{"compound": "monoclinic hafnium dioxide", "space_group": "No. 14", "system": "Rh_{Hf} defect, charge +1, spin 1, about C1 symmetry, nucleus: O with 1 Rh at 1.84 Å and 2 Hf at 2.31 to 2.33 Å, 1.84 Å from the atom with the most spin", "method": "DD-PBE0 on HSE06 geometries", "remark": "the sign means little, as η is near 1", "quadrupole coupling eQVzz/h of ¹⁷O [MHz]": 3.86}
{"compound": "ferroelectric Pca2_1 Hf0.5Zr0.5O2(001) film sandwiched between O-terminated IrO2(100) electrodes under short-circuit conditions", "system": "8 cation planes thick, ordered alloy, rutile IrO2 strained to fit the film, abrupt single-domain model, polarization counted from cubic fluorite, with 1/2 O added for each outermost cation at its top interface, polarized toward the top interface, reached by spontaneous reversal from the opposite polarity", "method": "r²SCAN+rVV10", "remark": "the same calculation in HSE06 missed its lab check", "electron barrier (interface that the polarization points away from) [eV]": 3.72, "electron barrier (interface that the polarization points toward) [eV]": 2.70, "hole barrier (interface that the polarization points away from) [eV]": 0.88, "hole barrier (interface that the polarization points toward) [eV]": 1.90}
{"compound": "zincblende Ge0.5Si0.5", "system": "Au_{Si} defect, ordered host, defect in charge state -1", "method": "r²SCAN + T-matrix", "remark": "not checked against measurements; rough, as its electronic state depends on the k-points; the real, disordered material conducts heat much less well; sensitive to a small gap between the defect's levels", "lowest resonant phonon-scattering frequency (sharp or broad, from the scattering phase shifts) [THz]": 1.5}
{"compound": "aqueous reaction Ti(OH)3-NHTi(OH)3 + Cl⁻ (Ti–N cleavage, cluster model of an oxidized Ti nitride surface)", "system": "microsolvated by 3 extra waters, 1 mol/L etchant, metal binds the entering ligand first", "method": "LC-ωPBE-D3(BJ)/SMD//B3LYP-D4", "remark": "this method missed its lab check; the change with temperature is unreliable; the metal has fewer neighbors than in many solids, so may react far more easily than its film; the metal may hold too few waters; ωB97M-V's barriers on metals are below measured ones; forms with a further bridge, which can be much lower, were left out", "log10 of the Eyring rate per bond in s⁻¹ (80 °C, 1 mol/L of etchant)": 7.4}
{"compound": "α-TeO2", "space_group": "P41212", "system": "Be on Te's site", "method": "DD-RSH-CAM", "remark": "this charge state isn't settled", "distance from the Be atom to its nearest neighbour, O (charge +2) [Å]": 1.53, "displacement of the Be atom from the lattice site (charge +2) [Å]": 1.54, "distance from the Be atom to its nearest neighbour, O (charge -2) [Å]": 1.50, "displacement of the Be atom from the lattice site (charge -2) [Å]": 1.12}
{"compound": "gas-phase protolysis Ta((CH3)3CN)(N(CH3)2)3 + CH3CH(CH3)OH → Ta(CH3CH(CH3)O)((CH3)3CN)(N(CH3)2)2 + HN(CH3)2", "method": "transition-state theory with Eckart tunneling on ωB97M-V//ωB97X-D3(BJ)", "remark": "this method missed its lab check on rates; overstated, as the saddle lies below the reactants", "log10 of the rate constant in cm³ molecule⁻¹ s⁻¹ (100 °C, high-pressure limit)": -12.3, "log10 of the rate constant in cm³ molecule⁻¹ s⁻¹ (200 °C, high-pressure limit)": -13.2, "log10 of the rate constant in cm³ molecule⁻¹ s⁻¹ (300 °C, high-pressure limit)": -13.7, "log10 of the rate constant in cm³ molecule⁻¹ s⁻¹ (400 °C, high-pressure limit)": -14.0}
{"compound": "titanium disilicide (TiSi2)", "space_group": "No. 70", "system": "P_{i} defect, P kicks out one Si and occupies its site, P2 partial pressure of 1 bar, neglecting compound formation", "method": "RPBE on rescaled r²SCAN geometries", "remark": "not checked against measurements; the lowest interstitial has a host atom off its site, which may take a high barrier to reach; in the undisturbed crystal it would dissolve less, bind to vacancies more strongly and perhaps move faster", "log10 of the solubility in P atoms per host atom (100 °C)": -23.6, "log10 of the solubility in P atoms per host atom (400 °C)": -14.8, "log10 of the solubility in P atoms per host atom (800 °C)": -10.7}
{"compound": "zincblende indium monophosphide", "system": "diffusion of P-site As via P vacancies, path: the lowest for long-range travel, charge -1", "method": "HSE06 hybrid DFT", "remark": "a rival form or path lies close; the same calculation in r2SCAN missed its lab check", "lowest principal value of the saddle's elastic dipole less the ground state's orientation average (positive if it expands the crystal) [eV]": -5.2, "middle principal value of the saddle's elastic dipole less the ground state's orientation average (positive if it expands the crystal) [eV]": 3.1, "highest principal value of the saddle's elastic dipole less the ground state's orientation average (positive if it expands the crystal) [eV]": 11.4}
{"compound": "Si2H6* dissociation to SiH3SiH2* + H* on Si/Ru(10-15) with 5.9 Si atoms/nm²", "system": "periodic surface cell of 1.35 square nanometres", "method": "r²SCAN+rVV10//rev-vdW-DF2", "remark": "not checked against measurements; an adsorbate has partly split; an adsorbed state may be short-lived; it may split as it lands", "reaction energy (each species adsorbed separately) [eV]": -1.22}
{"compound": "amorphous oxide of Ga and Zn in the atomic ratio 1:1", "system": "O atom (bonded to 2 Ga and 1 Zn; 2.90 Å from the defect) at an O vacancy holding one H (charge +1; as H on metal; the missing O was bonded to 2 Ga and 1 Zn; nearest metals Ga at 1.8 Å, Zn at 2.1 Å, Ga at 2.8 Å, Zn at 2.9 Å and Ga at 3.2 Å)", "method": "r2SCAN meta-GGA", "remark": "such values missed their lab check; a learned potential made the glass", "quadrupole coupling C_Q of ¹⁷O [MHz]": 5.92, "field-gradient asymmetry η": 0.18}
{"compound": "the gas-phase ligand exchange Mo(CH3)3F3 + Al(CH3)3 → Mo(CH3)4F2 + Al(CH3)2F", "method": "transition-state theory with Eckart tunneling on PW6B95-D3(BJ)//ωB97X-D3(BJ)", "remark": "not checked against measurements; in ωB97M-V at 300 °C it's limited by collisions, so only an upper bound; overstated, as the saddle lies below the reactants", "log10 of the rate constant in cm³ molecule⁻¹ s⁻¹ (100 °C, high-pressure limit)": -9.5, "log10 of the rate constant in cm³ molecule⁻¹ s⁻¹ (200 °C, high-pressure limit)": -9.5, "log10 of the rate constant in cm³ molecule⁻¹ s⁻¹ (300 °C, high-pressure limit)": -9.5, "log10 of the rate constant in cm³ molecule⁻¹ s⁻¹ (400 °C, high-pressure limit)": -9.7}
{"compound": "monoclinic ZrO2", "space_group": "P21/c", "system": "Ge on Zr's site next to Hf on Zr's site, charge -1, spin 1/2, about C1 symmetry, nucleus: O with 3 Zr at 2.09 to 2.17 Å, 2.58 Å from the atom with the most spin", "method": "HSE06 hybrid DFT", "remark": "this charge is never the stable one", "principal ¹⁷O hyperfine value (smallest in size) [MHz]": -47.2, "principal ¹⁷O hyperfine value (middle in size) [MHz]": -47.4, "principal ¹⁷O hyperfine value (largest in size) [MHz]": -74.3, "core-polarization part of the isotropic ¹⁷O hyperfine coupling [MHz]": 6.74}
{"compound": "amorphous oxide with a metal composition of In:Ga:Zn = 1:2:1", "system": "O atom (bonded to 3 Ga; 3.69 Å from the defect) at interstitial H (charge -1; as a hydroxyl; nearest metals In at 2.6 Å, In at 2.6 Å, Ga at 2.7 Å, Ga at 2.8 Å and Ga at 3.0 Å)", "method": "r2SCAN meta-GGA", "remark": "not checked against measurements; a learned potential made the glass; metals trap two of the electrons, and in HSE06 such forms are almost never as stable as charge +1; includes a lasting rearrangement of the glass; without the cell's charged background, about 0.2 eV higher per unit of positive charge; with the core hole its sign may differ", "initial-state O 1s binding-energy shift (relative to its element's mean in the defect-free film) [eV]": 0.44, "initial-state O 1s binding-energy shift (relative to the same atom without the defect) [eV]": 0.69}
{"compound": "nickel monosilicide (NiSi)", "space_group": "No. 62", "system": "random distribution of Sn on the Si sublattice, 12.0 defects per 100 lattice sites, i.e. 24% of the Si sublattice", "method": "DFT (PBEsol)", "root-mean-square displacement of the atoms from their lattice sites [Å]": 0.18, "largest principal strain against the perfect crystal at equal volume (in any cell, uncertain by up to 2 points) [%]": 1.1}
{"compound": "reaction Ru(dmbd)(CO)3* → Ru(CH3C(CH)C(CH2)CH3)(CO)3* + H* on Al/Ru-terminated RuAl(110)", "system": "dmbd: 2,3-dimethylbutadiene", "method": "rev-vdW-DF2", "remark": "this method puts whole depositions too far uphill", "reaction energy (each species adsorbed separately) [eV]": -1.05}
{"compound": "copper (Cu)", "space_group": "No. 225", "system": "(100) cleavage with Rh replacing Cu atoms at the fracture plane, Γ_Rh = 3.92 nm⁻² (1 per 4 primitive 2D cells), cell charge q = 0, cleaved between atomic planes spaced by 1.79 Å", "method": "r2SCAN meta-GGA", "traction (at a rigid opening of 0.25 Å) [GPa]": 19.6, "traction (at a rigid opening of 0.45 Å) [GPa]": 24.9, "traction (at a rigid opening of 0.56 Å) [GPa]": 25.5, "traction (at a rigid opening of 0.65 Å) [GPa]": 25.1, "traction (at a rigid opening of 0.9 Å) [GPa]": 22.2, "traction (at a rigid opening of 1.4 Å) [GPa]": 13.3}
{"compound": "T-phase (P4mm) PbZr0.5Ti0.5O3 (001) layer between two grounded V (001) contacts", "system": "17 cation planes thick, ending in (Zr,Ti)O2, ordered alloy, bcc V strained to fit the film, abrupt single-domain model", "method": "r²SCAN+rVV10", "remark": "not checked against measurements; the electrode is strained by up to 5.3%; carriers spilled into the film in r2SCAN+rVV10, so barriers and fields reflect a pinned band edge, not the interface", "out-of-plane polarization in the film's middle as a share of the bulk's [%]": 98}
{"compound": "clean Co(0001)", "system": "C atom (in C5MoO5; bonded to O and Mo; one of 3 alike) of the adsorbed product of the step Mo(CO)6 → Mo(CO)5* + CO*, adsorbed at an areal density of 1.19/nm²", "method": "r²SCAN+rVV10", "remark": "the product may have lower forms", "bond length C-O [Å]": 1.14, "bond length C-Mo [Å]": 2.04, "height above the adsorbate-free surface's top heavy atom [Å]": 3.1}
{"compound": "wurtzite BeO", "space_group": "P63mc", "system": "B on Be's site next to interstitial H, charge 0, Cs symmetry", "method": "HSE06 at r²SCAN's lattice", "bond length H-B (at the defect) [Å]": 1.146}
{"compound": "(0001) face of beta-Si3N4 bearing 6.0 OH and 6.0 NH species per square nanometre", "system": "Cl atom (bonded to Si; one of 5 alike) of intact adsorbed Si2Cl6, adsorbed at an areal density of 0.67/nm²", "method": "r²SCAN ΔSCF on r²SCAN+rVV10 geometries", "remark": "its lab check passed, but had no case like this; the surface is metastable, as it has a lower form; partly dissociated, with a bond stretched by over 18%; a bond of the surface opens", "core-level Cl 2p3/2 binding energy (from the vacuum level of the adsorbate-free surface, calibrated to one measured line) [eV]": 205.27}
{"compound": "α-aluminium oxide", "space_group": "No. 167", "system": "Mn_{Al} defect, spin state with total moment 4 μB for defect charge 0 and 5 μB for defect charge -1", "method": "DD-r²SCAN", "remark": "such values missed their lab check", "vertical emission energy if radiative (electron capture at charge 0) [eV]": 3.82, "vertical photoionization energy (electron release from charge -1) [eV]": 7.29, "vertical emission energy if radiative (hole capture at charge -1) [eV]": 2.86, "vertical photoionization energy (hole release from charge 0) [eV]": 6.33}
{"compound": "diamond (carbon)", "system": "Ru_{C} defect, charge -1, spin 1/2, about C3v symmetry, nucleus: Ru with 12 C at 1.81 to 2.58 Å, part of the defect and with the most spin", "method": "HSE06 hybrid DFT", "remark": "transition-metal guests' couplings missed their lab check; the orbital term is left out, and may be large", "principal ¹⁰¹Ru hyperfine value (smallest in size) [MHz]": 41.7, "principal ¹⁰¹Ru hyperfine value (middle in size) [MHz]": 41.7, "principal ¹⁰¹Ru hyperfine value (largest in size) [MHz]": -111, "core-polarization part of the isotropic ¹⁰¹Ru hyperfine coupling [MHz]": 7.87}
{"compound": "gaseous Mo(HCOO)I3", "method": "ωB97M-V//ωB97X-D3(BJ)", "remark": "the singlet is spin-contaminated, so the true gap may be twice this", "energy of the singlet relative to the triplet [kJ/mol]": 35.1}
{"compound": "single Ta adatom at a close-packed step of Rh(100)", "method": "r²SCAN+rVV10", "remark": "the program warned about an electronic state; the slab's magnetism may be an artefact", "energy at the step's foot relative to the terrace [eV]": -0.460}